First-principles data

With r2SCAN meta-GGA, we obtain for a neutral Os vacancy in Cu3Os5Er8 [Pmm2] (osmium chemical potential at its upper limit) a defect formation energy of 1.02 eV.
Calculations on a neutral O vacancy in Zr2PbO2 [I4/mmm] (oxygen chemical potential at its upper limit) with r2SCAN meta-GGA yield a defect formation energy of 5.35 eV.
Calculations on a neutral In vacancy in Th16Au15In16 [I-43m] (In-rich) with r2SCAN meta-GGA yield a defect formation energy of 2.45 eV.
Calculations on a neutral Cd vacancy in Al4Cd2S7 [Cmm2] (cadmium chemical potential at its upper limit) with r2SCAN+rVV10 yield a defect formation energy of 0.94 eV.
With r2SCAN meta-GGA, we obtain for a neutral N vacancy in Hf3Mg2Li2N6 [P3m1] (nitrogen chemical potential at its upper limit) a defect formation energy of 2.03 eV.
Calculations on a neutral O vacancy in WMgYNaO6 [P2_1] (oxygen chemical potential at its upper limit) with r2SCAN+U yield a defect formation energy of 5.79 eV.
Calculations on a neutral N vacancy in HfScMgN3 [P3_112] (nitrogen chemical potential at its upper limit) with r2SCAN meta-GGA yield a defect formation energy of 3.68 eV.
Calculations on a neutral O vacancy in hibonite (Al12CaO19) (oxygen chemical potential at its upper limit) with r2SCAN meta-GGA yield a defect formation energy of 6.83 eV.
Calculations on a neutral Cd vacancy in ordered Cd1.5Zn3.5Cl8 [Pm] (cadmium chemical potential at its upper limit) with r2SCAN+rVV10 yield a defect formation energy of 0.47 eV.
With r2SCAN meta-GGA, we obtain for a neutral O vacancy in pyrochlore Mn2Y2O7 (oxygen chemical potential at its upper limit) a defect formation energy of 3.22 eV.
With r2SCAN meta-GGA, we obtain for a neutral Sc vacancy in AlScO3 [R3c] (scandium chemical potential at its upper limit) a defect formation energy of 13.77 eV.
Calculations on a neutral Zn vacancy in KZnH3 [P212121] (Zn-rich) with r2SCAN meta-GGA yield a defect formation energy of 0.86 eV.